{"compound": "molybdenum boride (MoB)", "space_group": "I4₁/amd", "system": "B 1s XPS peak, reference: ZrB2, in space group 191", "method": "r2SCAN meta-GGA", "XPS binding energy referenced to E_F [eV]": 188.54, "XPS binding energy shift [eV]": 0.64, "initial-state component of the XPS chemical shift [eV]": 0.78, "relaxation contribution to the binding energy shift [eV]": -0.14}
{"compound": "BaVSe2S", "space_group": "Amm2", "system": "S 2p core level, reference: 2H-TaS2, in space group 194", "method": "r2SCAN meta-GGA", "XPS binding energy referenced to E_F [eV]": 160.27, "XPS binding energy shift [eV]": -0.54, "initial-state component of the XPS chemical shift [eV]": -0.20, "relaxation contribution to the binding energy shift [eV]": -0.34}
{"compound": "calcium palladium germanide (Ca₂Pd₃Ge)", "space_group": "R3̄m", "system": "Ge 3d5/2 XPS peak", "method": "HSE06 hybrid DFT", "XPS binding energy referenced to E_F [eV]": 28.71}
{"compound": "Mo₃Al₈ intermetallic", "space_group": "C2/m", "system": "Mo 3d XPS peak, reference: molybdenum, in space group 229", "method": "r2SCAN meta-GGA", "XPS binding energy referenced to E_F [eV]": 227.34, "XPS binding energy shift [eV]": -0.56, "initial-state component of the XPS chemical shift [eV]": -0.74, "relaxation contribution to the binding energy shift [eV]": 0.18}
{"compound": "D022 TaAl₃", "system": "Ta 4f7/2 XPS peak", "method": "HSE06 hybrid DFT", "XPS binding energy referenced to E_F [eV]": 22.22}
{"compound": "Cr3Si-type Mo₃Si", "system": "Si 2p3/2 XPS peak", "method": "HSE06 hybrid DFT", "XPS binding energy referenced to E_F [eV]": 99.66}
{"compound": "Ta5As4", "space_group": "I4/m", "system": "Ta 4f core level, reference: tantalum, in space group 229", "method": "r2SCAN meta-GGA", "XPS binding energy referenced to E_F [eV]": 22.58, "XPS binding energy shift [eV]": 0.98, "initial-state component of the XPS chemical shift [eV]": 0.87, "relaxation contribution to the binding energy shift [eV]": 0.11}
{"compound": "tungsten boride (W₂B)", "space_group": "I4/mcm", "system": "B 1s XPS peak, reference: ZrB2, in space group 191", "method": "r2SCAN meta-GGA", "XPS binding energy referenced to E_F [eV]": 188.36, "XPS binding energy shift [eV]": 0.46, "initial-state component of the XPS chemical shift [eV]": 0.66, "relaxation contribution to the binding energy shift [eV]": -0.20}
{"compound": "strontium rhodium phosphide (SrRh₂P₂)", "space_group": "I4/mmm", "system": "Sr 3d XPS peak, reference: strontium, in space group 225", "method": "r2SCAN meta-GGA", "XPS binding energy referenced to E_F [eV]": 133.59, "XPS binding energy shift [eV]": -0.61, "initial-state component of the XPS chemical shift [eV]": -0.82, "relaxation contribution to the binding energy shift [eV]": 0.21}
{"compound": "Ti₂AlC MAX phase", "space_group": "P6₃/mmc", "system": "C 1s XPS peak", "method": "HSE06 hybrid DFT", "XPS binding energy referenced to E_F [eV]": 281.43}
{"compound": "gamma-Ti₃O₅", "system": "Ti 2p XPS peak, reference: titanium, in space group 194", "method": "r2SCAN meta-GGA", "XPS binding energy referenced to E_F [eV]": 454.34, "XPS binding energy shift [eV]": 0.54, "initial-state component of the XPS chemical shift [eV]": 1.78, "relaxation contribution to the binding energy shift [eV]": -1.25}
{"compound": "GdBe₁₃ intermetallic", "space_group": "Fm3̄c", "system": "Be 1s XPS peak, reference: beryllium, in space group 194", "method": "r2SCAN meta-GGA", "XPS binding energy referenced to E_F [eV]": 110.76, "XPS binding energy shift [eV]": -1.04, "initial-state component of the XPS chemical shift [eV]": -0.97, "relaxation contribution to the binding energy shift [eV]": -0.08}
{"compound": "BaN2", "space_group": "C2/c", "system": "N 1s core level, reference: TiN, in space group 225", "method": "r2SCAN meta-GGA", "XPS binding energy referenced to E_F [eV]": 397.63, "XPS binding energy shift [eV]": 0.46, "initial-state component of the XPS chemical shift [eV]": 1.04, "relaxation contribution to the binding energy shift [eV]": -0.58}
{"compound": "Pt₈Al₂₁ intermetallic", "space_group": "I4₁/a", "system": "Al 2p XPS peak, reference: aluminium, in space group 225", "method": "r2SCAN meta-GGA", "XPS binding energy referenced to E_F [eV]": 73.10, "XPS binding energy shift [eV]": 0.40, "initial-state component of the XPS chemical shift [eV]": 0.17, "relaxation contribution to the binding energy shift [eV]": 0.23}
{"compound": "CeZn₁₁ intermetallic", "space_group": "I4₁/amd", "system": "Zn 2p XPS peak, reference: zinc, in space group 194", "method": "r2SCAN meta-GGA", "XPS binding energy referenced to E_F [eV]": 1021.96, "XPS binding energy shift [eV]": 0.16, "initial-state component of the XPS chemical shift [eV]": 0.21, "relaxation contribution to the binding energy shift [eV]": -0.06}
{"compound": "δ-WN", "system": "N 1s XPS peak, reference: TiN, in space group 225", "method": "r2SCAN meta-GGA", "XPS binding energy referenced to E_F [eV]": 399.07, "XPS binding energy shift [eV]": 1.90, "initial-state component of the XPS chemical shift [eV]": 2.06, "relaxation contribution to the binding energy shift [eV]": -0.17}
{"compound": "vanadium boride (V₃B₄)", "space_group": "Immm", "system": "B 1s XPS peak, reference: ZrB2, in space group 191", "method": "r2SCAN meta-GGA", "XPS binding energy referenced to E_F [eV]": 187.67, "XPS binding energy shift [eV]": -0.23, "initial-state component of the XPS chemical shift [eV]": -0.16, "relaxation contribution to the binding energy shift [eV]": -0.07}
{"compound": "CrB-type YSi", "space_group": "Cmcm", "system": "Si 2p3/2 core level", "method": "HSE06 hybrid DFT", "XPS binding energy referenced to E_F [eV]": 98.87}
{"compound": "V8C7", "space_group": "P4332", "system": "C 1s core level, reference: graphite, in space group 194", "method": "r2SCAN meta-GGA", "XPS binding energy referenced to E_F [eV]": 282.61, "XPS binding energy shift [eV]": -1.79, "initial-state component of the XPS chemical shift [eV]": -0.51, "relaxation contribution to the binding energy shift [eV]": -1.28}
{"compound": "niobium gallium antimonide (Nb₅GaSb₂)", "space_group": "I4/mcm", "system": "Nb 3d XPS peak, reference: niobium, in space group 229", "method": "r2SCAN meta-GGA", "XPS binding energy referenced to E_F [eV]": 203.23, "XPS binding energy shift [eV]": 0.93, "initial-state component of the XPS chemical shift [eV]": 1.01, "relaxation contribution to the binding energy shift [eV]": -0.08}
{"compound": "FeSn2", "space_group": "I4/mcm", "system": "Sn 3d core level, reference: white tin, in space group 141", "method": "r2SCAN meta-GGA", "XPS binding energy referenced to E_F [eV]": 485.19, "XPS binding energy shift [eV]": 0.29, "initial-state component of the XPS chemical shift [eV]": 0.08, "relaxation contribution to the binding energy shift [eV]": 0.21}
{"compound": "yttrium molybdenum silicide (Y₂Mo₃Si₄)", "space_group": "P2₁/c", "system": "Y 3d5/2 XPS peak", "method": "HSE06 hybrid DFT", "XPS binding energy referenced to E_F [eV]": 154.45}
{"compound": "Ru2Al3", "space_group": "I4/mmm", "system": "Ru 3d core level, reference: ruthenium, in space group 194", "method": "r2SCAN meta-GGA", "XPS binding energy referenced to E_F [eV]": 279.15, "XPS binding energy shift [eV]": -0.85, "initial-state component of the XPS chemical shift [eV]": -1.22, "relaxation contribution to the binding energy shift [eV]": 0.38}
{"compound": "BaAg₂Sn intermetallic", "space_group": "R3̄m", "system": "Ba 3d XPS peak, reference: barium, in space group 229", "method": "r2SCAN meta-GGA", "XPS binding energy referenced to E_F [eV]": 780.41, "XPS binding energy shift [eV]": -0.09, "initial-state component of the XPS chemical shift [eV]": -0.42, "relaxation contribution to the binding energy shift [eV]": 0.34}
{"compound": "nickel palladium silicide (NiPd₃Si₄)", "space_group": "P2₁/m", "system": "Si 2p XPS peak, reference: silicon, in space group 227", "method": "r2SCAN meta-GGA", "XPS binding energy referenced to E_F [eV]": 99.62, "XPS binding energy shift [eV]": 0.83, "initial-state component of the XPS chemical shift [eV]": 1.32, "relaxation contribution to the binding energy shift [eV]": -0.48}
{"compound": "Zr3AlC2 MAX phase", "space_group": "P63/mmc", "system": "Zr 3d core level, reference: zirconium, in space group 194", "method": "r2SCAN meta-GGA", "XPS binding energy referenced to E_F [eV]": 178.73, "XPS binding energy shift [eV]": -0.07, "initial-state component of the XPS chemical shift [eV]": -0.51, "relaxation contribution to the binding energy shift [eV]": 0.44}
{"compound": "Ta₈CN₇", "space_group": "Fm3̄m", "system": "Ta 4f XPS peak, reference: tantalum, in space group 229", "method": "r2SCAN meta-GGA", "XPS binding energy referenced to E_F [eV]": 23.95, "XPS binding energy shift [eV]": 2.35, "initial-state component of the XPS chemical shift [eV]": 2.51, "relaxation contribution to the binding energy shift [eV]": -0.16}
{"compound": "Zr₂AsPS₂", "space_group": "Imm2", "system": "Zr 3d5/2 XPS peak", "method": "HSE06 hybrid DFT", "XPS binding energy referenced to E_F [eV]": 178.82}
{"compound": "LaPt intermetallic", "space_group": "Cmcm", "system": "Pt 4f XPS peak, reference: platinum, in space group 225", "method": "r2SCAN meta-GGA", "XPS binding energy referenced to E_F [eV]": 71.73, "XPS binding energy shift [eV]": 0.66, "initial-state component of the XPS chemical shift [eV]": -0.07, "relaxation contribution to the binding energy shift [eV]": 0.72}
{"compound": "mercury telluride (HgTe)", "space_group": "F4̄3m", "system": "Te 3d XPS peak, reference: NiTe2, in space group 164", "method": "r2SCAN meta-GGA", "XPS binding energy referenced to E_F [eV]": 572.34, "XPS binding energy shift [eV]": -0.28, "initial-state component of the XPS chemical shift [eV]": -0.61, "relaxation contribution to the binding energy shift [eV]": 0.33}
{"compound": "strontium aluminum germanide (SrAl₂Ge₂)", "space_group": "P3̄m1", "system": "Ge 3d XPS peak, reference: germanium, in space group 227", "method": "r2SCAN meta-GGA", "XPS binding energy referenced to E_F [eV]": 28.54, "XPS binding energy shift [eV]": -0.82, "initial-state component of the XPS chemical shift [eV]": -0.83, "relaxation contribution to the binding energy shift [eV]": 0.01}
{"compound": "Si₃C", "space_group": "P4̄m2", "system": "Si 2p3/2 XPS peak", "method": "HSE06 hybrid DFT", "remark": "The crystal has few states at the Fermi level, so the lifted electron may raise that level in the supercell, and the energy with it. In r2SCAN such crystals' lines lay up to 0.8 eV above those with the electron taken out", "XPS binding energy referenced to E_F [eV]": 99.58}